* unsupported 6-cation-layer Hf0.5Zr0.5O2 (100) slab cleaved from the monoclinic P21/c phase, alternating planes of hafnium and zirconium, subjected to a biaxial strain of -1.5%, pristine surfaces: HSE06 on r2SCAN+rVV10 geometries (remark: not checked against measurements; the k-mesh can miss a band edge) average bulk-based EA of the two surfaces 3.02 eV
* vacuum-separated ZrO2 (111) slab containing 4 cation planes and constructed from the nonpolar orthorhombic structure (space group Pbcn), pristine surface, indexed using lattice parameters 5.0, 5.6 and 5.2 Å: r2SCAN+rVV10 (remark: not checked against measurements; the Pbcn crystal isn't quite a minimum; it may have no barrier to the lower form; only metastable; the k-mesh can miss a band edge) average bulk-based EA of the two surfaces 2.44 eV
* unsupported 6-cation-layer HfO2 (010) slab cleaved from the monoclinic P21/c phase, 2 N substituted for 3 O, 1× per 26 Å² surface cell on each side: one-shot HSE06 on r2SCAN+rVV10 orbitals and geometries (remark: not checked against measurements; the k-mesh can miss a band edge) average bulk-based EA of the two surfaces 3.25 eV
* free-standing slab model of the anatase (I41/amd) TiO2 (112) surface containing 6 cation layers, H2O adsorbed on both faces, 1 per 29 Å² on each: HSE06 on r2SCAN+rVV10 geometries (remark: not checked against measurements; sensitive to the arrangement of H; the k-mesh can miss a band edge) average bulk-based EA of the two surfaces 4.42 eV